First-principles data

Compound & Method & Remark & Result \\
\hline
amorphous C$_{49}$H$_{40}$B$_{11}$ (1.410 g/cm3) & r²SCAN+rVV10 & a learned potential made the glass & phonon heat capacity C$_{v}$(100 K) in the harmonic approximation 0.334 J/g·K; phonon heat capacity C$_{v}$(150 K) in the harmonic approximation 0.534 J/g·K; phonon heat capacity C$_{v}$(200 K) in the harmonic approximation 0.737 J/g·K; phonon heat capacity C$_{v}$(250 K) in the harmonic approximation 0.942 J/g·K; phonon heat capacity C$_{v}$(300 K) in the harmonic approximation 1.14 J/g·K; phonon heat capacity C$_{v}$(400 K) in the harmonic approximation 1.51 J/g·K \\
amorphous 64.8HfO$_{2}$–11.7La$_{2}$O$_{3}$–23.5SiO$_{2}$ (mol%) & r²SCAN+rVV10 & a learned potential made the glass & high-frequency dielectric constant ε$_{∞}$ 3.94; static relative permittivity 17.9 \\
amorphous Mo60W40 & r2SCAN & a learned potential made the glass & density (d) 13.395 g cm⁻³; CN_avg 12.92; mean bond distance 2.890 Å; formation energy per atom 0.364 eV atom⁻¹ \\
amorphous 81.6ZrO$_{2}$–11.7La$_{2}$O$_{3}$–6.7TiO$_{2}$ (mol%) & r²SCAN+rVV10 & a learned potential made the glass & Cahill–Pohl κ$_{min}$ at 300 K 0.99 W/(m K); Cahill-Pohl minimum thermal conductivity at high temperature 1.1 W/(m K); longitudinal sound speed c$_{L}$ 5.66 km s⁻¹; transverse sound velocity 2.90 km s⁻¹ \\